crystal  symmetry  method  result
rhombohedral Ca2LaNbO6  R3, No. 146  DFT-r2SCAN  O 2p electron count per atom (filled states) 5.0; oxygen 2p band centre (filled states only, valence band top at zero) -1.59 eV
rhombohedral La8Ge3PTe4  R-3m, No. 166  r2SCAN+rVV10  La 5d electron count per atom (filled states) 2.0; La 4f electron count per atom (filled states) 0.1; occupied La 4f band centre relative to EF -1.76 eV; Ge 4s electron count per atom (filled states) 1.4; occupied Ge 4s band centre relative to EF -7.48 eV; Ge 4p electron count per atom (filled states) 3.1
tetragonal BaRhPdAs2  I-4m2, No. 119  DFT-r2SCAN  As 4s electron count per atom (filled states) 1.7; occupied As 4s band centre relative to EF -11.63 eV; As 4p electron count per atom (filled states) 3.8; occupied As 4p band centre relative to EF -3.79 eV
cubic MnIn12  Im-3, No. 204  DFT-r2SCAN  Mn 3d electron count per atom (filled states) 5.5; occupied Mn 3d band centre relative to EF -3.40 eV; In 5s electron count per atom (filled states) 1.2; occupied In 5s band centre relative to EF -4.84 eV; In 5p electron count per atom (filled states) 1.8; occupied In 5p band centre relative to EF -3.58 eV
cubic Ti3Sn  Pm-3n, No. 223  DFT-r2SCAN  Ti 3d electron count per atom (filled states) 2.9; occupied Ti 3d band centre relative to EF -1.39 eV; Sn 5s electron count per atom (filled states) 1.4; occupied Sn 5s band centre relative to EF -8.34 eV; Sn 5p electron count per atom (filled states) 3.4; occupied Sn 5p band centre relative to EF -3.08 eV
monoclinic Mg7Cu2Ga2  C2/m, No. 12  DFT-r2SCAN  Cu 3d electron count per atom (filled states) 9.8; occupied Cu 3d band centre relative to EF -3.27 eV; Ga 4s electron count per atom (filled states) 1.6; occupied Ga 4s band centre relative to EF -6.55 eV; Ga 4p electron count per atom (filled states) 3.6; occupied Ga 4p band centre relative to EF -2.88 eV
bismuth ruthenium oxide pyrochlore  -  DFT-r2SCAN  Bi 6s electron count per atom (filled states) 1.8; occupied Bi 6s band centre relative to EF -9.69 eV; Bi 6p electron count per atom (filled states) 1.3; occupied Bi 6p band centre relative to EF -5.34 eV; Ru 4d electron count per atom (filled states) 5.9; occupied Ru 4d band centre relative to EF -3.39 eV
orthorhombic Na2Sb(SO4)F3  Cmce, No. 64  DFT-r2SCAN  O 2p electron count per atom (filled states) 4.9; oxygen 2p band centre (filled states only, valence band top at zero) -2.86 eV; F 2p electron count per atom (filled states) 5.6; fluorine 2p band centre (filled states only, valence band top at zero) -3.65 eV
triclinic sodium orthoplumbate  P-1, No. 2  DFT-r2SCAN  Pb 6s electron count per atom (filled states) 1.1; lead 6s band centre (filled states only, valence band top at zero) -6.80 eV; Pb 6p electron count per atom (filled states) 1.1; lead 6p band centre (filled states only, valence band top at zero) -2.12 eV; O 2p electron count per atom (filled states) 5.1; oxygen 2p band centre (filled states only, valence band top at zero) -0.88 eV
Mg2Ni3In  P63/mmc  DFT-r2SCAN  Ni 3d electron count per atom (filled states) 9.0; occupied Ni 3d band centre relative to EF -1.63 eV; In 5s electron count per atom (filled states) 1.4; occupied In 5s band centre relative to EF -6.44 eV; In 5p electron count per atom (filled states) 2.9; occupied In 5p band centre relative to EF -3.49 eV
orthorhombic Ag2CuHF6  Pmn2_1, No. 31  r2SCAN+U  F 2p electron count per atom (filled states) 5.7; fluorine 2p band centre (filled states only, valence band top at zero) -4.03 eV
tetragonal VNiPt2  I4/mmm, No. 139  DFT-r2SCAN  V 3d electron count per atom (filled states) 3.8; occupied V 3d band centre relative to EF -2.38 eV; Ni 3d electron count per atom (filled states) 8.8; occupied Ni 3d band centre relative to EF -1.64 eV; Pt 5d electron count per atom (filled states) 8.9; occupied Pt 5d band centre relative to EF -4.18 eV
monoclinic Tl3Sn2TaSe6  C2/m, No. 12  r2SCAN+rVV10  Ta 5d electron count per atom (filled states) 3.6; Se 4p electron count per atom (filled states) 4.5; selenium 4p band centre (filled states only, valence band top at zero) -3.41 eV
kieserite-type MgSeO4·H2O  C2/c, No. 15  DFT-r2SCAN  H 1s electron count per atom (filled states) 0.4; hydrogen 1s band centre (filled states only, valence band top at zero) -6.92 eV; Se 4p electron count per atom (filled states) 1.4; selenium 4p band centre (filled states only, valence band top at zero) -5.29 eV; O 2p electron count per atom (filled states) 5.0; oxygen 2p band centre (filled states only, valence band top at zero) -2.53 eV
tetragonal NbRh3Zn2  P4/mmm, No. 123  DFT-r2SCAN  Nb 4d electron count per atom (filled states) 4.0; occupied Nb 4d band centre relative to EF -3.75 eV; Rh 4d electron count per atom (filled states) 8.5; occupied Rh 4d band centre relative to EF -2.91 eV; Zn 3d electron count per atom (filled states) 10; occupied Zn 3d band centre relative to EF -7.25 eV
trigonal Ni2PtSb6  P-31m, No. 162  DFT-r2SCAN  Ni 3d electron count per atom (filled states) 8.9; occupied Ni 3d band centre relative to EF -2.67 eV; Pt 5d electron count per atom (filled states) 9.0; occupied Pt 5d band centre relative to EF -4.09 eV; Sb 5s electron count per atom (filled states) 1.8; occupied Sb 5s band centre relative to EF -9.53 eV
tetragonal Ba2Au4Ga3Sn  P-4m2, No. 115  DFT-r2SCAN  Ba 5p electron count per atom (filled states) 6.0; occupied Ba 5p band centre relative to EF -13.64 eV; Au 5d electron count per atom (filled states) 9.6; occupied Au 5d band centre relative to EF -4.93 eV; Ga 4s electron count per atom (filled states) 1.5; occupied Ga 4s band centre relative to EF -6.11 eV
triclinic C24H28N4O4  P-1, No. 2  r2SCAN+rVV10  C 2p electron count per atom (filled states) 2.8; carbon 2p band centre (filled states only, valence band top at zero) -5.18 eV; H 1s electron count per atom (filled states) 0.7; hydrogen 1s band centre (filled states only, valence band top at zero) -5.53 eV; O 2p electron count per atom (filled states) 4.3; oxygen 2p band centre (filled states only, valence band top at zero) -3.95 eV
triclinic C8H12ClNO6  P-1, No. 2  r2SCAN+rVV10  C 2p electron count per atom (filled states) 2.8; carbon 2p band centre (filled states only, valence band top at zero) -5.17 eV; H 1s electron count per atom (filled states) 0.6; hydrogen 1s band centre (filled states only, valence band top at zero) -6.62 eV; O 2p electron count per atom (filled states) 4.7; oxygen 2p band centre (filled states only, valence band top at zero) -4.74 eV
tetragonal Sc12AgIn3  P4/mmm, No. 123  DFT-r2SCAN  Sc 3d electron count per atom (filled states) 1.8; occupied Sc 3d band centre relative to EF -1.02 eV; Ag 4d electron count per atom (filled states) 9.7; occupied Ag 4d band centre relative to EF -4.85 eV; In 5s electron count per atom (filled states) 1.3; occupied In 5s band centre relative to EF -5.85 eV
tetragonal La3AgZn2  P4/mmm, No. 123  DFT-r2SCAN  La 5d electron count per atom (filled states) 2.5; occupied La 5d band centre relative to EF -1.53 eV; La 4f electron count per atom (filled states) 0.1; occupied La 4f band centre relative to EF -1.08 eV; Ag 4d electron count per atom (filled states) 9.7; occupied Ag 4d band centre relative to EF -5.02 eV
Y3Hf3Rh9Si2  P-62m  DFT-r2SCAN  Si 3p electron count per atom (filled states) 2.7; occupied Si 3p band centre relative to EF -4.47 eV
triclinic C20H11ClN2O3  P-1, No. 2  r2SCAN+rVV10  C 2p electron count per atom (filled states) 2.6; carbon 2p band centre (filled states only, valence band top at zero) -5.26 eV; H 1s electron count per atom (filled states) 0.6; hydrogen 1s band centre (filled states only, valence band top at zero) -6.18 eV; O 2p electron count per atom (filled states) 4.3; oxygen 2p band centre (filled states only, valence band top at zero) -4.54 eV
rhombohedral silver(I) hexafluorophosphate  R-3, No. 148  DFT-r2SCAN  Ag 4d electron count per atom (filled states) 10; silver 4d band centre (filled states only, valence band top at zero) -0.37 eV; P 3p electron count per atom (filled states) 0.8; phosphorus 3p band centre (filled states only, valence band top at zero) -7.62 eV; F 2p electron count per atom (filled states) 5.6; fluorine 2p band centre (filled states only, valence band top at zero) -4.51 eV